Calculated properties

Within r²SCAN+rVV10, Ba₂SiGeSe₆ in C2 is found to have a m_h* (harmonic average over directions) of 1.018 m0.